Simulation summary

MACE-MPA-0 (machine-learned potential) gives Ge on the Si site (next to 4 Pd and 2 Pt) in tetragonal PtPdSi2 (space group P4mm) (on 1 of 16 sublattice sites) a substitution energy E_sub of 0.35 eV.
DFT-PBEsol predicts that C on the N site (next to 1 Hf, 3 Nb and 2 Ta) in monoclinic HfTaNb4N6 (space group Pm) (on 1 of 12 sublattice sites) has a substitution energy E_sub of 1.32 eV.
PET-OMat-S (machine-learned potential) predicts that Nb on the Cr site in trigonal Ti2CrN3 (space group P-3m1) (on 1 of 4 sublattice sites) has a substitution energy E_sub of -0.76 eV.
PBE+D3(BJ) predicts that Ge substituting for Al (site 1 of 4) in Al4TeSeS2 (space group P3m1) (1 in 16) has a substitution energy E_sub of 1.60 eV.